DFT results

- CrVSe3 (R-3): r2SCAN meta-GGA mean Bader atomic volume of chromium 10.8 Å^3, mean Bader atomic volume of vanadium 10.6 Å^3, mean Bader atomic volume of selenium 26.5 Å^3